DFT results

| Crystal | Space group | System | Method | Remark | Formation energy E_f [eV] |
|---|---|---|---|---|---|
| zinc-blende GaP | F-43m | neutral P vacancy, 32-atom cell, Ga-rich | MS2 | doubtful: it includes the strain energy of another functional's geometry | 2.90 |
| B2 AuZn | Pm-3m | neutral Zn-on-Au antisite, 32-atom cell, Zn-rich | PET-OMAD-S (machine-learned potential) | - | -0.06 |
| LaYO₃ (lanthanum yttrium oxide) | P3m1, #156 | neutral native O interstitial, 30-atom cell, chemical potentials of the pure elements | DFT-PBEsol | - | 0.32 |
| BaZnAsF | P4/nmm | neutral As vacancy, 32-atom cell, from the pure elements | DFT-PBE | doubtful: it includes the strain energy of another functional's geometry | 3.04 |
| TaWS3Te | P3m1 | neutral Te vacancy, 24-atom cell, from the pure elements | r2SCAN+rVV10 | - | 2.13 |
| TiTaAl2 | C2/m | neutral Ti vacancy (next to 8 Al, 2 Ta and 2 Ti), 36-atom cell, from the pure elements | AM05 | doubtful: it includes the strain energy of another functional's geometry | 2.46 |
| TiZr2N3 | P-3m1 | neutral N vacancy (next to 6 Zr), 24-atom cell, from the pure elements | PET-MAD-S 1.6 (machine-learned potential) | - | 2.95 |
| α-HfNBr | - | neutral vacancy on the Br sublattice, 24-atom cell, chemical potentials of the pure elements | optB88-vdW | doubtful: it includes the strain energy of another functional's geometry | 4.42 |
| Na₂PtC₂ (sodium platinum carbide) | P-3m1, #164 | neutral interstitial Cu atom, 30-atom cell, chemical potentials of the pure elements | MACE-MPA-0 (machine-learned potential) | - | 1.07 |
| RbCd₄As₃ (rubidium cadmium arsenide) | R-3m, #166 | neutral antisite Cd on the As sublattice (8-fold site), 32-atom cell, chemical potentials of the pure elements | PET-OMAD-S (machine-learned potential) | - | 0.92 |
| Ge2 N8 Si3 Sn1 | Pm, #6 | neutral native Sn interstitial, 42-atom cell, chemical potentials of the pure elements | DFT-PBE | - | 3.81 |
| Au1 Br2 I1 Rb1 | P-1, #2 | neutral vacancy on the Br sublattice (4-fold site), 30-atom cell, chemical potentials of the pure elements | DFT-r2SCAN | - | 1.37 |